Computed values

HSE06 ΔSCF on r²SCAN+rVV10 geometries run on α-cristobalite SiO2(101) surface with 4.9 single silanol groups per nm², surface O atom (bonded to Si, and to Si of the adsorbate; 0.3 Å below the adsorbate-free surface's top heavy atom) beside the adsorbed product of the step O-SiMe3* + H2O2 → O-SiMe2(OMe)* + H2O (earlier: SiMe3(NMe2) binds at O-H and loses NMe2 as HNMe2), adsorbate coverage of 0.61 per nm² (remark: its lab check passed, but had no case like this; the product may have lower forms) finished: BE(O 1s) relative to E_vac of the surface prior to adsorption (single-line experimental calibration) = 537.62 eV, XPS chemical shift of O 1s from the substrate component = -0.33 eV